DFT results

crystal  space group  system  functional  remark  theoretical E_g [eV]  experiment
InHg₂AgSe₂S₂  Fmm2, No. 42  -  HSE06  -  0.68  -
HfPd3Te2Se6  P1  on the lattice of PtPd3Te2Se6  r2SCAN  -  0.00  -
Zn3Hg2S4Te  Imm2  +1.6% biaxial strain in the (001) plane  optB88-vdW  doubtful: the gap is so narrow that the bands may be crossed or inverted  0.06  -
Sr2CdZnO2S2  P3m1  -  HSEsol  -  3.18  -
Zn₇MgO₈  Cm, No. 8  +0.8% biaxial strain in the (100) plane  HSE06@PBE  -  2.82  -
Sr₃AsClBr₂  P4/mmm, No. 123  +1% biaxial strain in the (001) plane, other dimensions held  LC-ωPBE  -  7.13  -
S  C2/c  at 3 GPa  HSE06+D3  -  2.34  S (Fddd) at ambient pressure: band gap 2.5 eV
β-molybdenum monoboride  -  +1.6% uniaxial strain along [010], other dimensions held  r2SCAN  -  0.00  unstrained MoB (β, Cmcm): band gap 0 eV (metallic, no gap)
Li₅PO  P4/mmm, No. 123  -  HSE06  -  1.26  -
Ga₂Mg₂S₅  P3̄m1, No. 164  +1% biaxial strain in the (0001) plane  HSE06+D3  -  2.33  -
AlGa₂B₂P₅  R3m, No. 160  +2% uniaxial strain along [0001], other dimensions held  TM  -  0.73  -
Ge₂SnSiO₈  Pmmm, No. 47  -  r2SCAN  -  2.35  -
SnNi₇  Fm3̄m, No. 225  at 4.5 GPa  r2SCAN  -  0.00  -
C₁₈H₁₀S₄  P1̄, No. 2  at 4 GPa  GW (G0W0@r2SCAN)  -  1.50  -
Mo₂S₂SeTe  -  nanosheet  HSE06  -  1.80  -
Sn₂InPd₉  P4/mmm, No. 123  -  LDA  -  0.00  -